First-principles data

When the Rh(C₂H₄)₂(acac)/purge/O₃/purge/H₂/purge cycle for thermal ALD of Rh on Rh(111) (doses: 10 Pa for 2 s then 100 Pa for 10 s then 100 Pa for 10 s, with 5 s purges, acac: acetylacetonate) is calculated with a mean-field microkinetic model on rev-vdW-DF2 (worse than guessing on published processes) (remark: this model missed its lab check; the model has no sink for the precursor's carbon, so any that stays limits growth; self-limited growth), the net growth per cycle (GPC) of Rh at 100 °C is 2.1 atoms/nm², the net growth per cycle (GPC) of Rh at 200 °C is 1.6 atoms/nm², the net growth per cycle (GPC) of Rh at 300 °C is 2.0 atoms/nm² and the net growth per cycle (GPC) of Rh at 400 °C is 2.4 atoms/nm².